Simulation summary

substitutional Cu on Al sites at the Σ3 (112)[1-10] STGB in CsCl-structured NiAl, areal solute density 1.24 atoms/nm²
functional: LAK + Landauer transport
remark: the same calculation in r2SCAN missed its lab check on pure metals' clean boundaries; may not be converged
specific resistance added to the clean boundary's: 0.021 fΩ m²
specific resistance: 0.327 fΩ m²
mean electron reflection probability: 25.5 %
Landauer conductance per area: 0.7795 ×10¹⁵ S/m²

[1-10]-axis Σ11 (332) symmetric tilt CSL boundary with nitrogen solute atoms in body-centred cubic molybdenum, interstitial dopant, areal concentration 4.3×10¹⁸ m⁻²
functional: r²SCAN + Landauer transport
remark: this method missed its lab check on pure metals' clean boundaries; may not be converged
specific resistance added to the clean boundary's: 0.143 fΩ m²
specific resistance: 1.06 fΩ m²
mean electron reflection probability: 56.0 %
Landauer conductance per area: 0.5298 ×10¹⁵ S/m²

interstitial C at the asymmetric 52.2° grain boundary (3 -4 0)/(2 -11 10) (Σ75) in CsCl-type RuAl, site ranked 65 of 125 from the most stable by a learned potential, 0.75 solute atoms per nm²
functional: r²SCAN + Landauer transport
remark: this method missed its lab check on pure metals' clean boundaries
specific resistance added to the clean boundary's: 0.089 fΩ m²
specific resistance: 1.43 fΩ m²
mean electron reflection probability (incident from the (3 -4 0) grain): 66.0 %
mean electron reflection probability (incident from the (2 -11 10) grain): 66.1 %
Landauer conductance per area: 0.4619 ×10¹⁵ S/m²

Ti-decorated Σ9 (114)[1-10] symmetric tilt grain boundary in fcc Cu, taking the place of copper atoms, 0.92 solute atoms per square nanometre
functional: r²SCAN + Landauer transport
remark: this method missed its lab check on pure metals' clean boundaries; a lower structure may exist; may not be converged
specific resistance added to the clean boundary's: 0.148 fΩ m²
specific resistance: 0.266 fΩ m²
mean electron reflection probability: 23.1 %
Landauer conductance per area: 0.8698 ×10¹⁵ S/m²